Q: What does DFT-r2SCAN give for cubic Rh2As (space group No. 225)?
A: The net magnetization is 0.00 μ_B/atom.

Q: What does DFT-r2SCAN give for monoclinic NaAlSi3O8 (space group No. 5)?
A: The net magnetization is 0.00 μ_B/atom.

Task: estimate the DFT-r2SCAN result for cubic Ra2AuPb (space group No. 225).
Answer: net magnetization 0.23 μ_B/atom

Task: estimate the r2SCAN+rVV10 result for hexagonal Sn3NBr3 (space group No. 174).
Answer: net magnetization 0.00 μ_B/atom

Task: estimate the r2SCAN+rVV10 result for tetragonal YNi2Ge2 (space group No. 139).
Answer: net magnetization 0.00 μ_B/atom

Q: What does DFT-r2SCAN give for Sr2Nb2O7 (space group P21)?
A: The net magnetization is 0.00 μ_B/atom.

Task: estimate the r2SCAN+rVV10 result for tetragonal Na2Hg3PbBi4 (space group No. 123).
Answer: net magnetization 0.00 μ_B/atom

Task: estimate the r2SCAN+rVV10 result for orthorhombic SrY2Te3Se3 (space group No. 59).
Answer: net magnetization 0.00 μ_B/atom

Q: What does r2SCAN+rVV10 give for monoclinic SBr3Cl (space group No. 7)?
A: The net magnetization is 0.00 μ_B/atom.

Q: What does DFT-r2SCAN give for Ta2CuBe3 (space group R-3m) (remark: the magnetic order is undecided)?
A: The net magnetization is 0.00 μ_B/atom.

Task: estimate the DFT-r2SCAN result for hexagonal Zr6RhTe2 (space group No. 189).
Answer: net magnetization 0.00 μ_B/atom

Task: estimate the DFT-r2SCAN result for monoclinic Ca2PdTiO6 (space group No. 14).
Answer: net magnetization 0.00 μ_B/atom